Simulation summary

## PtCoH6 (space group R-3)
DFT (LDA) results
magnetic moment: 0.09 μB/atom